First-principles data

a 6-layer stack of WS2 in AbA BcB AbA BcB CaC BcB stacking, sites lettered from the bottom, anions in capitals; DFT-LDA (remark: not checked against measurements); valence band maximum relative to the vacuum above -5.253 eV; conduction band minimum relative to the vacuum above -4.343 eV
Pca2₁ Hf₀.₅Zr₀.₅O₂ with Sr on 6.25% and W on 6.25% of the cation sites, unstressed, disorder represented by a single Hf₁₄Zr₁₄Sr₂W₂O₆₄ quasirandom cell; r2SCAN+rVV10; mean Bader charge of Sr 1.59 e; mean Bader charge of Hf 2.73 e; mean Bader charge of Zr 2.69 e; mean Bader charge of W 3.13 e; mean Bader charge of O -1.33 e
non-crystalline In-Zn oxide of metal composition In:Zn = 5:1, O atom (bonded to 4 In; 2.91 Å from the defect) at an O vacancy with one H 3.7 Å away (charge -1; as H on metal; the missing O was bonded to 3 In; the metals nearest to the vacant site are In at 1.9 Å, In at 2.0 Å, In at 2.4 Å, In at 2.7 Å and Zn at 4.0 Å); HSE06 on r2SCAN geometries (remark: such values missed their lab check; a learned potential made the glass; the structure isn't a minimum in HSE06; it may ionize in a larger cell; metals trap two of the electrons, and in HSE06 such forms are almost never as stable as charge +1; the sign means little, as η is near 1); quadrupole coupling C_Q of ¹⁷O -1.34 MHz
individual N atom on the (110) surface of Nb; r2SCAN+rVV10; distance to the nearest Nb atom (at the easiest hop's saddle) 1.92 Å; height above the clean surface's outermost atom (at the easiest hop's saddle) 1.20 Å; Bader charge (at the easiest hop's saddle) -1.37 e; magnitude of its Hirshfeld spin moment (at the easiest hop's saddle) 0.00 μB
GaSb (F-43m), stretched equally in all directions within (100), thickness unconstrained; r²SCAN; distance between the Ga-Sb neighbours that the load stretches most (at 10% biaxial strain) 2.761 Å; distance between the Ga-Sb neighbours that the load stretches most (at 12% biaxial strain) 2.780 Å; distance between the Ga-Sb neighbours that the load stretches most (at 14% biaxial strain) 2.796 Å; distance between the Ga-Sb neighbours that the load stretches most (at 16% biaxial strain) 2.808 Å; distance between the Ga-Sb neighbours that the load stretches most (at 18% biaxial strain) 2.819 Å; distance between the Ga-Sb neighbours that the load stretches most (at 20% biaxial strain) 2.811 Å
AlH₂I* → AlHI* + H* on Al/Cu-terminated θ-CuAl₂(101); rev-vdW-DF2 (remark: this method missed its lab check); activation barrier from the adsorbed reactant 0.16 eV; energy of the transition state relative to the gas-phase reactant -1.45 eV
zinc-blende Si₀.₅Ge₀.₅, Ta atom occupying a Si lattice site (TaSi), an ordered alloy, charge 0, spin 1/2, about D2d symmetry, nucleus: Ge with 4 Si at 2.39 to 2.40 Å, 6.07 Å from the atom with the most spin, mean of 8 alike; HSE; net spin on the atom (in its Voronoi cell) 0.002 electrons
Pt2Al3 (P-3m1), free-standing 1.9 nm thick (10-10) film, 16 atomic layers, both faces Al-terminated, 300 K, current along [1-210]; RPBE on rescaled r2SCAN geometries (remark: not checked against measurements); ballistic conductance per width (Fermi level shifted by -0.2 eV) 10.9 G₀/nm; ballistic conductance per width (Fermi level shifted by -0.1 eV) 10.2 G₀/nm; ballistic conductance per width (Fermi level shifted by +0.1 eV) 8.67 G₀/nm; ballistic conductance per width (Fermi level shifted by +0.2 eV) 9.17 G₀/nm
hydroxylated (-111) surface of monoclinic HfO₂ with 2.3 terminal OH/nm² and 2.3 bridging OH/nm², band of the torsion of OH bonded to Hf (mixed with the motion of the slab's own bonds; one mode per cell) at the reacting site before the step O-H* + SiCl4 → O-SiCl3* + HCl, cell area 1.3 nm²; r2SCAN+rVV10 (remark: not checked against measurements; less sure, as it couples to atoms that were held); infrared intensity (per cell, field normal to the surface) 21 km/mol
In-Ga-Zn oxide (amorphous, 1:1:2 metal atomic ratio), In atom (with a share of the trapped electrons; neighbours O at 2.11, 2.14, 2.29 and 2.30 Å; nearest metal Ga at 2.67 Å; 1.62 Å from the defect) at an O vacancy (charge 0; the missing O was bonded to 1 In, 1 Ga and 2 Zn; nearest metals Ga at 1.6 Å, In at 1.6 Å, Zn at 2.7 Å, Zn at 2.9 Å and Ga at 3.1 Å); HSE06 ΔSCF on r2SCAN geometries (remark: not checked against measurements; a learned potential made the glass); core-level In 3d binding-energy shift (relative to its element's mean in the defect-free film) -0.23 eV
Mo₃Si (Pm-3n), Ar at an interstitial site (Arᵢ), lowest-energy site, Ar coordinated by 3 Mo and 2 Si, relative to Ar gas; PBEsol on rescaled r2SCAN geometries (remark: not checked against measurements; the small cell strains the interstitial, raising its energy); solution energy (without zero-point energy) 13.05 eV; solution energy (with zero-point energy from r2SCAN) 13.11 eV
α-quartz SiO₂ (P3₂21), Al atom occupying a Si lattice site adjacent to a Ga atom occupying a Si lattice site (AlSi–GaSi), charge -1, spin 1/2, about C1 symmetry, nucleus: O with 1 Si at 1.58 Å and 1 Al at 1.71 Å, 2.71 Å from the atom with the most spin; HSE; net p spin on the atom (in its PAW sphere) 0.031 electrons
B diffusion along the coincidence interface of Rh(111) with two sheets of graphene, surface cell ratio 13:16, relative rotation 13.9°, residual graphene strain -1.6% / -1.6%; rev-vdW-DF2 (remark: the same calculation in r2SCAN missed its lab check; an idealized interface); energy of the substitutional B above the most stable state of B there 0.94 eV; energy of the interstitial B above the most stable state of B there 0.00 eV
non-crystalline In-Ga oxide of metal composition In:Ga = 3:1, O atom (bonded to 3 In at 2.06 to 2.17 Å), quenched sample no. 8, free of defects; r2SCAN with semicore states (remark: such values missed their lab check; a learned potential made the glass); quadrupole coupling C_Q of ¹⁷O -3.24 MHz
amorphous In-Ga-Zn oxide (In:Ga:Zn = 5:1:6), Zn atom (bonded to 4 O; 3.27 Å from the defect) at an O vacancy with one H 2.6 Å away (charge -1; as H on metal; the missing O was bonded to 2 In and 2 Zn; the metals nearest to the vacant site are In at 1.6 Å, In at 1.9 Å, Zn at 2.6 Å, Zn at 2.7 Å and Zn at 2.9 Å); r²SCAN (remark: such values missed their lab check; a learned potential made the glass; it may ionize in a larger cell; metals trap two of the electrons, and in HSE06 such forms are almost never as stable as charge +1); quadrupole coupling C_Q of ⁶⁷Zn 21.7 MHz; field-gradient asymmetry η 0.14
protonolysis reaction WCl₄I(g) + HI(g) → WCl₃I₂(g) + HCl(g); r2SCAN-D4//ωB97X-D3(BJ) (remark: the same calculation in ωB97M-V missed its lab check on activation energies; the saddle lies below the separated products; strong spin-orbit coupling is left out); activation enthalpy at 298 K (from separated reactants, doublet path) 5.4 kJ/mol